First-principles data

formula, space group, case, method, result, measured
zirconium nitride, "P63/mmc, hexagonal", -, DFT-PBE, bulk elastic modulus 246 GPa, "ZrN (cubic rocksalt, Fm-3m): bulk modulus = 249 GPa"
Zr5Al2C3, "R-3m, rhombohedral", under uniaxial strain of -0.8% in the [0001] direction, DFT-PBE, DOS within ~0.2 eV of EF 0.277 states/eV per atom, -
CdBi2Se4, -, "freestanding sheet, using the PbBi2Se4 cell parameters", HSE06+D3(BJ), calculated lowest direct band-gap energy E_dir 1.742 eV, -
Fe2ScIn3S8, "R-3m, rhombohedral", +1.5% (0001) biaxial strain, SevenNet-l3i5 (machine-learned potential), strain energy 2.972 meV/atom; average in-plane stress (tensile positive) 1.468 GPa, -
Co4NiSi10, "C2/m, monoclinic", under uniaxial strain of -1.6% in the [001] direction, optB88-vdW, DOS within ~0.4 eV of EF 0.288 states/eV per atom, -
Hg6TeS2Se3, Cm, -, DFT-PBE, DOS within ~0.4 eV of EF 0.072 states/eV per atom, -
ZnSnO2, "Pm, monoclinic", -, DFT-r2SCAN, cell length a 4.831 Å; b 3.407 Å; cell length c 11.02 Å; density 5.938 g/cm³; mean NN distance 2.056 Å; lattice angle β of the conventional cell 91.71 °, -
Pb3VN3, "Cmcm, orthorhombic", using the Ca3VN3 cell parameters, DFT-PBEsol, mean NN distance 2.036 Å; mean distance d_avg of the 5 nearest atoms from the Pb site 2.603 Å, -